Computed values

Within r2SCAN+D3(BJ), Mg$_2$CdZnSe$_4$ [R3m] is found to have an electron band mass of 0.24 m_0. Within DFT (PBEsol), Ca$_2$PtPd [P4/mmm] is found to have a Debye temperature from elastic constants of 227.9 K. wurtzite SiGe [P63mc] was studied in hybrid DFT (HSE06), where its mean atomic volume equals 21.4 Å^3/atom. Within DFT (r2SCAN), SiSn [P3m1] ((10$\bar{1}$0) biaxial strain, ε = +2.4%) is found to have an average DOS within approximately ±0.2 eV of the Fermi level of 0.132 states/eV per atom, a direction-averaged Drude plasma frequency of 1.785 eV, a direction-averaged resistivity scaling figure of merit (ρ$_{0λ}$) of 90.02 10⁻¹⁶ Ω m², a strain energy E$_s$ of 10.58 meV atom⁻¹ and a mean biaxial stress (tension positive) of 2.622 GPa. Within vdW-DF3-opt1, TlBiTe$_2$ [R3m] is found to have a minimum optical phonon frequency ω$_{min}$ at the Γ point (imaginary modes negative) of 45.15 cm^-1. Within optB86b-vdW, Nb$_3$V$_3$AlSn [R3] is found to have a mean atomic volume of 16.3 Å^3/atom. Within r2SCAN+D3(BJ), 1T-HfSe$_2$ ([0001] axis strained by +1%, remaining dimensions unchanged) is found to have an avg. NN distance r$_{NN}$ of 2.663 Å, a distance from hafnium to the closest atom in its first coordination shell of 2.663 Å and a longest Hf–X distance (X = first-shell neighbor) of 2.663 Å. Within hybrid DFT (HSE06), TaRu$_5$ [Cmmm] is found to have a formation energy per atom of -0.14 eV atom⁻¹.